Simulation summary

formula & symmetry & system & method & result \\
\hline
Ta$_2$W$_2$Mo$_3$ & C2/m, No. 12 & (110) surface, 13.1 Å thick & PBEsol & mean density of states in a window of roughly ±0.2 eV centred on E$_F$ 0.687 states/eV per atom \\
SrAgCoAs$_2$ & P4/nmm, No. 129 & (100) surface, 4.4 Å thick & vdW-DF-C09 & mean density of states in a window of roughly ±0.2 eV centred on E$_F$ 0.709 states/eV per atom \\
TiGeSi & C2/c, No. 15 & (001) surface, 10.8 Å thick & LDA & mean density of states in a window of roughly ±0.2 eV centred on E$_F$ 0.643 states/eV per atom \\
L10 NiFe & P4/mmm, No. 123 & (110) surface, 10.5 Å thick & PBE & mean density of states in a window of roughly ±0.2 eV centred on E$_F$ 0.799 states/eV per atom; maximum site-projected spin moment 2.966 μB \\
VGe$_2$As & R3m, No. 160 & - & LDA & mean density of states in a window of roughly ±0.2 eV centred on E$_F$ 0.653 states/eV per atom; Fermi-surface average of v$_F$ 2.735 10⁵ m/s \\
Pt$_2$GeSi & P2$_1$/m, No. 11 & (010) surface, 5.5 Å thick & LDA & mean density of states in a window of roughly ±0.2 eV centred on E$_F$ 0.492 states/eV per atom \\
Co$_2$HfSi$_2$ & I4/mmm, No. 139 & (100) surface, 3.7 Å thick & PBEsol & mean density of states in a window of roughly ±0.2 eV centred on E$_F$ 0.848 states/eV per atom \\
CoSi$_2$ & - & film with its surfaces parallel to the (111) planes, roughly 12 angstroms thick & WC & mean density of states in a window of roughly ±0.2 eV centred on E$_F$ 0.535 states/eV per atom \\